Simulation summary

r2SCAN run on monoclinic Cs5H4Br (100) surface (No. 12), 13.2 Å thick layer finished: ionisation energy = 3.17 eV
r2SCAN run on tetragonal K4H3F (100) surface (No. 139), 13.7 Å thick layer finished: ionisation energy = 3.95 eV
PBEsol run on tetragonal HgMgSe2 (110) surface (No. 122), 8.5 Å thick layer finished: ionisation energy = 5.86 eV
PBEsol run on KCaAs (P4/nmm), (100) surface, 12.7 Å film finished: ionisation energy = 3.49 eV
HISS run on perovskite CrGdO3 (100) surface, 11.0 Å thick layer (remark: not the ground state) finished: ionisation energy = 6.73 eV
HSEsol+SOC run on InGa2Te3 (Cm), sheet, 2 layers finished: ionisation energy = 5.29 eV
r2SCAN run on tetragonal PbIn2F4 (No. 139), two-dimensional structure, 1-layer finished: ionisation energy = 5.51 eV
TASK run on monoclinic Bi2STeI2 (No. 6), two-dimensional structure, 1-layer (remark: doubtful) finished: ionisation energy = 6.45 eV
r2SCAN run on hexagonal SrHOBr (11-20) surface (No. 186), 4.1 Å thick layer finished: ionisation energy = 6.46 eV
r2SCAN run on Ga5P3Sb2 (Imm2), (100) surface, 8.1 Å film finished: ionisation energy = 5.22 eV
r2SCAN run on monoclinic SnHgAg2S3Te (010) surface (No. 8), 12.3 Å thick layer finished: ionisation energy = 6.05 eV
HSE06 run on tetragonal ZnAgAsO4 (100) surface (No. 82), 7.5 Å thick layer finished: ionisation energy = 7.51 eV
LDA run on rhombohedral LaH2Cl (No. 166), two-dimensional structure, 1-layer finished: ionisation energy = 6.23 eV
HSE06 run on monoclinic VNbO5 (010) surface (No. 11), 7.4 Å thick layer finished: ionisation energy = 7.98 eV
HSE06 run on monoclinic SnLa2SrO6 (001) surface (No. 14), 9.0 Å thick layer finished: ionisation energy = 5.91 eV
SOGGA run on monoclinic GaAgTe2 (010) surface (No. 14), 12.2 Å thick layer finished: ionisation energy = 5.14 eV
rVV10 run on SbAsO3 (P21/c), sheet, 2 layers finished: ionisation energy = 5.95 eV
r²SCAN+D3(BJ) run on monoclinic Pt5Se9Te (No. 8), two-dimensional structure, 2L (remark: doubtful) finished: ionisation energy = 5.26 eV
TASK run on monoclinic Be2MgSe3 (010) surface (No. 9), 5.8 Å thick layer finished: ionisation energy = 5.90 eV
r²SCAN+SOC run on tetragonal ZnBeTe2 (110) surface (No. 122), 10.3 Å thick layer finished: ionisation energy = 5.34 eV
HISS run on monoclinic PtHgCl6 (No. 12), two-dimensional structure, 2L finished: ionisation energy = 8.32 eV
WC run on trigonal AlGeO3 (10-10) surface (No. 162), 8.4 Å thick layer finished: ionisation energy = 6.62 eV
HSE06 run on Pt3S2Se4, two-dimensional structure finished: ionisation energy = 6.26 eV
MS0 run on Rb2NaIrBr6 (P-3m1), (11-20) surface, 11.0 Å film finished: ionisation energy = 5.35 eV
HISS+SOC run on monoclinic TiBaO3 (001) surface (No. 12), 12.1 Å thick layer finished: ionisation energy = 7.67 eV
HSE06 run on monoclinic BiInS2 (010) surface (No. 12), 5.6 Å thick layer finished: ionisation energy = 5.48 eV
r2SCAN run on tetragonal AlLiO2 (110) surface (No. 141), 9.6 Å thick layer finished: ionisation energy = 5.90 eV
GAM run on monoclinic CaK2Br4 (100) surface (No. 12), 6.1 Å thick layer finished: ionisation energy = 5.82 eV
PBEsol run on tetragonal CaRb2Cl2I2 (100) surface (No. 139), 13.3 Å thick layer finished: ionisation energy = 5.46 eV
HSE06 run on rhombohedral PbZnF6 (10-10) surface (No. 148), 7.6 Å thick layer finished: ionisation energy = 9.90 eV
rVV10 run on monoclinic Ge8S3Se3Te2 (No. 8), two-dimensional structure, 1-layer (remark: doubtful) finished: ionisation energy = 4.72 eV
PBEsol run on AlP3 (R-3m), (10-11) surface, 10.2 Å film finished: ionisation energy = 4.63 eV